Computed values

Task: estimate the PBE0-D3(BJ)/SMD//B3LYP-D4 result for the reaction of HF2⁻(aq) with the low-k SiOCH model cluster SiF3-CH3 that cleaves the Si–C bond (explicit solvation by 3 further H2O, 1 mol dm⁻³ etchant, by an associative mechanism) (remark: this method missed its lab check; the change with temperature is unreliable).
Answer: decadic logarithm of the Eyring–Polanyi rate per bond in s⁻¹ at 80 °C with etchant at 1 mol dm⁻³ -6.0

Q: What does r2SCAN give for wurtzite GaN doped with 8.33% La on the cation sites ((0001) film, equibiaxial strain -1%, one SQS realization (Ga44La4N48), lowest unconstrained path found for polarization switching in 48 f.u.) (remark: not checked against measurements)?
A: The ferroelectric switching barrier is 81.6 meV per formula unit.

Q: What does rev-vdW-DF2 give for the band of the C-C stretch of CH bonded to C and Si (one mode per cell) at the reacting site after the step C2H2(g) → C2H2* (at the two atoms of one dimer (bare Si and bare Si)) on otherwise H-passivated Si(001)-(2×1) surface (2.4 nm² supercell) (remark: not checked against measurements; the product may have lower forms)?
A: The absolute IR intensity A per cell (E-field perpendicular to the surface) is 0.1 km/mol.

Task: estimate the optB88-vdW//rev-vdW-DF2 result for the reaction MoOF* → MoF* + O* on Mo(110) (remark: the same calculation in rev-vdW-DF2 missed its lab check).
Answer: transition-state energy relative to the adsorbed reactant 0.65 eV

Q: What does r2SCAN+rVV10 give for the band of the antisymmetric Mo-F stretch of F bonded to Mo (mixed with the bend of OH bonded to two Al; the higher in wavenumber of 2 such; one mode per cell) at the reacting site after the step O-H* + MoF6 → O-MoF5* + HF on surface-hydroxylated α-Al2O3(0001) with bridge-bonded OH at an areal density of 15.3 nm⁻² (1.4 nm² supercell) (remark: such values missed their lab check in r2SCAN+rVV10; the product may have lower forms; less sure, as it couples to atoms that were held)?
A: The harmonic normal-mode frequency is 610 cm-1.

Q: What does r2SCAN molecular dynamics give for the recoil ejection of SiF2 from the surface of α-quartz SiO2(0001) with 9.7 F per nm² (single trajectory, recoil energy 17.83 eV, whole SiF2 group kicked along the outward surface normal, 2 Si–O bonds to the surface, group's Si atom 1.29 Å below the topmost atom, 1.44 nm² cell, 0 K) (remark: may be off, as the trajectory didn't conserve energy well)?
A: The PE gain (t = 7.5 fs) is 2.38 eV, the PE gain (t = 16.46 fs) is 5.76 eV, the PE gain (t = 26.15 fs) is 8.61 eV, the PE gain (t = 42.21 fs) is 11.28 eV, the PE gain (t = 79.44 fs) is 14.18 eV and the PE gain (t = 157.06 fs) is 12.04 eV.

Task: estimate the HISS result for an N(Si)2(Ga) dangling-bond defect near the interfaces of Si3N4 with the polar faces of GaN (interface 1, GaN (0001) (Ga face)/amorphous Si3N4, d = 1.4 Å into the Si3N4) (remark: one site in one model; the glass itself may hold the carrier; the same calculation in HSE06 missed its lab check).
Answer: ε(0/-1) − E_VBM, GaN 0.97 eV

Q: What does transition-state theory on PBE0-D3(BJ) give for the gas-phase reaction SiH3(vinyl) → SiH2 + C2H4 (remark: not checked against measurements)?
A: The log10 of the high-pressure-limit unimolecular rate constant k∞ in s⁻¹ at 200 °C is -15.6, the log10 of the high-pressure-limit unimolecular rate constant k∞ in s⁻¹ at 300 °C is -10.5 and the log10 of the high-pressure-limit unimolecular rate constant k∞ in s⁻¹ at 400 °C is -6.9.

Task: estimate the r2SCAN result for Se on N's site at the intrinsic stacking fault on (111) in gallium(III) nitride [#216] (charge state +1) (remark: not checked against measurements).
Answer: dopant segregation energy at the site closest to the fault plane, taken from the side of the polar fault with the lower dopant energy, negative values meaning segregation is favored 0.179 eV and minimum segregation energy over sites near the planar fault, for the side of the polar fault on which the defect has the lower energy, negative if bound to the fault -0.037 eV

Task: estimate the harmonic transition-state theory on RPBE//rev-vdW-DF2 result for the reaction SiH3SiH2SiH2* → SiH2SiH2* + SiH3* on Si/Ti-terminated C54-TiSi2(131) (axes a < b < c) (remark: a bond is so stretched that an adsorbate may be little more than its pieces; the path may not begin at the reactant's pose).
Answer: log10 kf(200 °C) in s⁻¹ 7.4, log10 kf(300 °C) in s⁻¹ 8.4 and log10 kf(400 °C) in s⁻¹ 9.1

Q: What does r2SCAN give for an O vacancy (charge +1; the missing O was bonded to 2 In and 1 Ga; nearest metals In at 2.0 Å, In at 2.1 Å, Ga at 2.3 Å, Ga at 3.5 Å and In at 3.8 Å) in a-InGaZnO4 cooled at a rate of 270 × 10¹² K/s (remark: not checked against measurements; a learned potential made the glass; this form is never the stable one in HSE06)?
A: The rms width of the whole ESR spectrum from In, Ga and H hyperfine coupling is 448.5 mT, the residual In, Ga and H hyperfine-induced ESR width without the dominant nucleus (SD of the full spectrum about its centre) is 32.9 mT and the spin PR (fraction of the ~170-atom supercell) is 0.035.

Task: estimate the harmonic transition-state theory on RPBE//rev-vdW-DF2 result for the SiH3CH3* → CH3* + SiH3* step on the Si-terminated ZrSi2(021) slab (bulk axes ordered c < a < b).
Answer: log₁₀(k_−1/s⁻¹), reverse step, per site with θ = 1 for each reacting adsorbate, T = 300 °C -5.9 and log10 of the reactive sticking coefficient at 300 °C -14.9